When orthorhombic Ge1 Rh1 Zr1 in Pnma, no. 62 is calculated with r2SCAN meta-GGA, the shear modulus of elasticity is 87 GPa and the tensile modulus is 224 GPa. We ran r2SCAN meta-GGA on monoclinic Al16 Fe3 Y4 in Pm, no. 6 and found that its shear modulus of elasticity is 57 GPa and its tensile modulus is 140 GPa. We ran r2SCAN meta-GGA on orthorhombic Cu3 O4 Sr1 in Cmmm, no. 65 and found that its shear modulus of elasticity is 46 GPa and its tensile modulus is 120 GPa. We ran r2SCAN meta-GGA on Ti10CoSnSb4 in I422 and found that its shear modulus of elasticity is 68 GPa and its tensile modulus is 173 GPa.